Calculated properties

cadmium mercury zinc sulfide Cd3Hg2Zn3S8 (space group #156), -3% biaxial strain in (0001), no Poisson relaxation by Stillinger-Weber (force field) -> lowest optical phonon at the zone centre (negative if imaginary) 28.87 cm⁻¹
barium copper gold oxide Ba2CuAuO4 (space group #123) by HSE06 hybrid DFT -> lowest optical phonon at the zone centre (negative if imaginary) 69.23 cm⁻¹